First-principles data

Compound, System, Functional, Result
[Sc(C3H2O4)(OH)(H2O)4] (solvent: water), "pentagonal bipyramidal, singlet, ligand bound by 2 carboxyl O; ligand, in any protonation state: malonate", B3LYP-D4/C-PCM with 12 explicit outer waters, Sc–O(ligand carboxyl) bond distance (mean) 2.155 Å; mean bond length ⟨Sc–OH⟩ 2.026 Å; mean Sc–O(water) bond distance 2.255 Å; nHB donated to outer-shell waters 8; no. of H-bonds accepted from outer H₂O 6
[Sc(C2H4NO2)(OH)(H2O)4]+ in water, "pentagonal bipyramidal, singlet, ligand bound by 1 amine N and 1 carboxyl O; ligand, in any protonation state: glycinate", B3LYP-D4/C-PCM with 12 explicit outer waters, Sc–O(ligand carboxyl) bond distance (mean) 2.155 Å; mean Sc–N_amine distance 2.348 Å; mean bond length ⟨Sc–OH⟩ 2.003 Å; mean Sc–O(water) bond distance 2.251 Å; nHB donated to outer-shell waters 9; no. of H-bonds accepted from outer H₂O 4